Calculated properties

ωB97M-V//ωB97X-D3(BJ) run on gas-phase dissociation AlMe3(NHMe2) → AlMe2(NHMe2) + CH3 (remark: not checked against measurements) finished: energy required to break the bond at T = 0 K = 3.83 eV
r²SCAN-D4//ωB97X-D3(BJ) run on gas-phase dissociation TiCl2(OtBu) → TiCl2 + OtBu (remark: not checked against measurements) finished: energy required to break the bond at T = 0 K = 4.74 eV
CCSD(T)//ωB97X-D3(BJ) run on the gas-phase dissociation SnH2I → SnHI + H (remark: not checked against measurements) finished: energy required to break the bond at T = 0 K = 1.59 eV
r²SCAN-D4//ωB97X-D3(BJ) run on gas-phase dissociation AlMe2(SMe) → AlMe(SMe) + CH3 (remark: not checked against measurements) finished: energy required to break the bond at T = 0 K = 3.21 eV
B2GP-PLYP-D3(BJ)//ωB97X-D3(BJ) run on removal of NCO from gaseous SnCl₃(NCO) to leave SnCl₃ (remark: not checked against measurements) finished: energy required to break the bond at T = 0 K = 3.59 eV
B2GP-PLYP-D3(BJ)//ωB97X-D3(BJ) run on gas-phase dissociation InH2Et → InHEt + H (remark: not checked against measurements) finished: energy required to break the bond at T = 0 K = 2.91 eV
ωB97M-V//ωB97X-D3(BJ) run on removal of C₂H₄ from gaseous HfCl₄(C₂H₄) to leave HfCl₄ (remark: not checked against measurements) finished: energy required to break the bond at T = 0 K = 0.21 eV
B2GP-PLYP-D3(BJ)//ωB97X-D3(BJ) run on gas-phase SiClI₃ fragmenting into SiClI₂ and atomic iodine (remark: not checked against measurements) finished: energy required to break the bond at T = 0 K = 2.88 eV
B2GP-PLYP-D3(BJ)//ωB97X-D3(BJ) run on gas-phase MnCl₂ fragmenting into MnCl and atomic chlorine (remark: not checked against measurements) finished: energy required to break the bond at T = 0 K = 4.47 eV
r²SCAN-D4//ωB97X-D3(BJ) run on gas-phase dissociation TaCl4(NMe2) → TaCl4 + NMe2 (remark: not checked against measurements) finished: energy required to break the bond at T = 0 K = 3.14 eV
B2GP-PLYP-D3(BJ)//ωB97X-D3(BJ) run on the gas-phase dissociation AsF2Br → AsF2 + Br (remark: not checked against measurements) finished: energy required to break the bond at T = 0 K = 2.81 eV
B2GP-PLYP-D3(BJ)//ωB97X-D3(BJ) run on removal of CH₃ from gaseous CH₃CO to leave CO, parent molecule: acetyl radical (remark: not checked against measurements) finished: energy required to break the bond at T = 0 K = 0.47 eV
PBE0-D3(BJ)//ωB97X-D3(BJ) run on removal of CH₃ from gaseous CH₃CF₂CH₃ to leave CH₃CF₂, parent molecule: 2,2-difluoropropane (remark: not checked against measurements) finished: energy required to break the bond at T = 0 K = 3.90 eV
B2GP-PLYP-D3(BJ)//ωB97X-D3(BJ) run on gas-phase HfClBr fragmenting into HfBr and atomic chlorine (remark: not checked against measurements; spin-contaminated) finished: energy required to break the bond at T = 0 K = 5.28 eV
CCSD(T)//ωB97X-D3(BJ) run on the gas-phase dissociation GeH(OH)3 → Ge(OH)3 + H (remark: not checked against measurements) finished: energy required to break the bond at T = 0 K = 3.60 eV
ωB97M-V//ωB97X-D3(BJ) run on removal of SH from gaseous AlCl(SH) to leave AlCl (remark: not checked against measurements) finished: energy required to break the bond at T = 0 K = 1.84 eV
ωB97M-V//ωB97X-D3(BJ) run on the gas-phase dissociation AlBrI → AlI + Br (remark: not checked against measurements) finished: energy required to break the bond at T = 0 K = 2.21 eV
PBE0-D3(BJ)//ωB97X-D3(BJ) run on the gas-phase dissociation Si(NMe2) → Si + NMe2 (remark: not checked against measurements) finished: energy required to break the bond at T = 0 K = 3.86 eV
ωB97M-V//ωB97X-D3(BJ) run on gas-phase SbCl₅ fragmenting into SbCl₄ and atomic chlorine (remark: not checked against measurements) finished: energy required to break the bond at T = 0 K = 2.41 eV
ωB97M-V//ωB97X-D3(BJ) run on gas-phase GaFBr₂ fragmenting into GaFBr and atomic bromine (remark: not checked against measurements) finished: energy required to break the bond at T = 0 K = 3.42 eV
ωB97M-V//ωB97X-D3(BJ) run on fragmentation of PdI into palladium and iodine atoms in the vapor phase (remark: not checked against measurements; includes a large, rough spin-orbit shift) finished: energy required to break the bond at T = 0 K = 1.88 eV
ωB97M-V//ωB97X-D3(BJ) run on the gas-phase dissociation ZrCpCl → ZrCp + Cl (remark: not checked against measurements; a ground state's spin is unsure) finished: energy required to break the bond at T = 0 K = 5.63 eV
B2GP-PLYP-D3(BJ)//ωB97X-D3(BJ) run on gas-phase IrOBr₂ fragmenting into IrBr₂ and atomic oxygen (remark: not checked against measurements) finished: energy required to break the bond at T = 0 K = 4.68 eV
CCSD(T)//ωB97X-D3(BJ) run on gas-phase ZrFCl₃ fragmenting into ZrFCl₂ and atomic chlorine (remark: not checked against measurements) finished: energy required to break the bond at T = 0 K = 4.94 eV